Simulation summary

compound	symmetry	case	method	remark	vacuum work function [eV]
MnCoSe2 (manganese cobalt selenide)	P-4m2	freestanding sheet, 3 layers thick	MVS	doubtful	5.5
Co-Pd compound Co6Pd	I4/mmm	(100) surface, d_slab = 3.8 Å	r2SCAN+rVV10	-	4.3
Co-Pd-Ni compound Co3PdNi6	P2_1/m	(010) surface, d_slab = 7.0 Å	r²SCAN	-	4.7
Fe-Pd-Au compound Fe2Pd3Au	P4/mmm	(110) surface, d_slab = 7.7 Å	r²SCAN	-	4.7
Ca-Zr-Zn compound CaZr4Zn5	P4/mmm	(110) surface, d_slab = 4.7 Å	GGA-PBEsol	-	3.8
ordered W0.5Mo0.5GeSi(010) surface	Amm2	d_slab = 4.6 Å	GGA-PBEsol	-	4.5
CrPd4	-	(001) film, about 8 Å thick, with Ta for the outermost Cr	TM	-	4.8
YPdGe2	P21/m	(010) surface, 8.5 Å film	GGA-PBEsol	-	4.1
MoRu3Si2	-	(110) film, about 8 Å thick (on the ordered crystal's own axes), with Pt for the outermost Ru	GGA-PBEsol	-	4.8
Sr2CoReO6	P21/c	(010) surface, 5.5 Å film	GGA-PBEsol	not the ground state; doubtful	4.0
CuNb2Se6 (copper niobium selenide)	C2/m	freestanding sheet, number of layers: 1	SCAN+rVV10	-	5.2
Ta-Pt compound TaPt2	Pnma	(001) surface, d_slab = 12.8 Å	mBEEF	-	4.3
Ru3B	Cmcm	(110) surface, 13.3 Å film	r²SCAN	-	4.4
TiNb2Ga4	I4/mmm	(101) surface, 4.2 Å film	r2SCAN+SOC	-	4.5
Heusler GdAu2In(110) surface	-	d_slab = 9.8 Å	r²SCAN	-	3.7
BaAuIn2Ge	I4mm	(100) surface, 4.7 Å film	HSEsol	-	3.7